At the LC-ωPBE-D3(BJ)/SMD//B3LYP-D4 level, the transformation of HF plus Ge(OH)2(SiH3)2 into GeF(OH)2(SiH3) plus SiH4 under aqueous conditions (1 M undissociated species in pure water, implicit solvent only) (remark: checked against only a few measurements; the continuum hydrates HF too weakly) shows a reaction free energy at 25 °C of -64.5 kJ/mol.
According to ωB97M-V/C-PCM//B3LYP-D4, the transformation of HF plus SiH2(GeH3)2 into SiHF(GeH3)2 plus H2 under aqueous conditions (1 M undissociated species in pure water, implicit solvent only) (remark: checked against only a few measurements) has a reaction free energy at 25 °C of -79.7 kJ/mol.
At the ωB97M-V/C-PCM//B3LYP-D4 level, the transformation of HF plus GeH2F(GeH3) into GeH2F2 plus GeH4 under aqueous conditions (1 M undissociated species in pure water, implicit solvent only) (remark: checked against only a few measurements) shows a reaction free energy at 25 °C of -37.0 kJ/mol.
According to LC-ωPBE-D3(BJ)/SMD//B3LYP-D4, the reaction of Si(OH)3(NH2) with H2SO4 in aqueous solution to form NH3 and Si(OH)3(OS(O)2(OH)) (1 M undissociated species in pure water, implicit solvent only) (remark: checked against only a few measurements) has a reaction free energy at 25 °C of -28.2 kJ/mol.
At the DLPNO-CCSD(T)/CBS//B3LYP-D4 plus ωB97M-V/SMD solvation level, the transformation of NH3 plus Si(NH2)3(NHSiH3) into SiH3(NH2) plus Si(NH2)4 under aqueous conditions (1 M undissociated species in pure water, implicit solvent only) (remark: checked against only a few measurements) shows a reaction free energy at 25 °C of 12.3 kJ/mol.
According to DLPNO-CCSD(T)/CBS//B3LYP-D4 plus ωB97M-V/SMD solvation, the formation of AlF2(OH)(H2O) and Al(OH)3(H2O) from H2O and Al(OH)2(OAlF2(H2O))(H2O) in aqueous solution (1 M undissociated species in pure water, implicit solvent only) (remark: checked against only a few measurements) has a reaction free energy at 25 °C of 34.4 kJ/mol.
At the DLPNO-CCSD(T)/CBS//B3LYP-D4 plus ωB97M-V/SMD solvation level, the transformation of HF plus Si(OH)3(CH2SiH3) into SiH3(CH3) plus SiF(OH)3 under aqueous conditions (1 M undissociated species in pure water, implicit solvent only) (remark: checked against only a few measurements; the continuum hydrates HF too weakly) shows a reaction free energy at 25 °C of -131.2 kJ/mol.
According to ωB97M-V/C-PCM//B3LYP-D4, the aqueous reaction H2O + H16OSi10 (SMILES O[Si]12[SiH2][SiH]3[SiH2][SiH]([SiH2][SiH]([SiH2]3)[SiH2]1)[SiH2]2) → H18O2Si10 (SMILES O[Si]1(O)[SiH2][SiH]2[SiH2][SiH]([SiH3])[SiH2][SiH]([SiH2]2)[SiH2]1) (undissociated molecules at 1 mol/L in pure water, no explicit solvent) (remark: checked against only a few measurements) has a reaction free energy at 25 °C of -61.9 kJ/mol.
At the r²SCAN-D4/SMD//B3LYP-D4 level, the transformation of H2O plus Si(OH)(SiH3)2(OSiH3) into Si(OH)2(SiH3)(OSiH3) plus SiH4 under aqueous conditions (1 M undissociated species in pure water, implicit solvent only) (remark: checked against only a few measurements) shows a reaction free energy at 25 °C of -122.4 kJ/mol.
At the ωB97M-V/SMD//B3LYP-D4 level, the aqueous reaction H2O2 + GaCl2(NH2)(H2O) → GaCl2(ONH2)(H2O) + H2O (undissociated molecules at 1 mol/L in pure water, no explicit solvent) (remark: checked against only a few measurements) shows a reaction free energy at 25 °C of -76.1 kJ/mol and an electronic reaction energy of -95.0 kJ/mol.
According to ωB97M-V/SMD//B3LYP-D4, the transformation of Si(OH)(CH3)2(OSiH3) plus HF into SiF(OH)(CH3)2 plus SiH3(OH) under aqueous conditions (1 M undissociated species in pure water, implicit solvent only) (remark: checked against only a few measurements; the continuum hydrates HF too weakly) has a reaction free energy at 25 °C of -35.9 kJ/mol and an electronic reaction energy of -30.5 kJ/mol.
According to ωB97M-V/C-PCM//B3LYP-D4, the transformation of Sn(OH)3(OSn(OH)3) into SnCl(OH)3 and Sn(OH)4 by reaction with HCl under aqueous conditions (1 M undissociated species in pure water, implicit solvent only) (remark: checked against only a few measurements) has a reaction free energy at 25 °C of -59.3 kJ/mol.
According to ωB97M-V/SMD//B3LYP-D4, the transformation of HF plus Si(OH)(OSiH3)3 into SiF(OSiH3)3 plus H2O under aqueous conditions (1 M undissociated species in pure water, implicit solvent only) (remark: checked against only a few measurements; the continuum hydrates HF too weakly) has a reaction free energy at 25 °C of -32.2 kJ/mol and an electronic reaction energy of -39.8 kJ/mol.
At the DLPNO-CCSD(T)/CBS//B3LYP-D4 plus ωB97M-V/SMD solvation level, the transformation of CH3C(O)OOH plus SiHF2(SiH3) into CH3COOH plus SiHF2(OSiH3) under aqueous conditions (1 M undissociated species in pure water, implicit solvent only) (remark: checked against only a few measurements) shows a reaction free energy at 25 °C of -564.6 kJ/mol.
According to r²SCAN-D4/SMD//B3LYP-D4, the transformation of CH3C(O)OOH plus GeH(SiH3)3 into CH3COOH plus Ge(OH)(SiH3)3 under aqueous conditions (1 M undissociated species in pure water, implicit solvent only) (remark: checked against only a few measurements) has a reaction free energy at 25 °C of -330.9 kJ/mol.
At the LC-ωPBE-D3(BJ)/SMD//B3LYP-D4 level, the aqueous reaction CH3COOH + Ga(OH)2(OGa(OH)2(H2O))(H2O) → Ga(OH)2(OC(O)(CH3))(H2O) + Ga(OH)3(H2O) (undissociated molecules at 1 mol/L in pure water, no explicit solvent) (remark: checked against only a few measurements) shows a reaction free energy at 25 °C of 25.3 kJ/mol.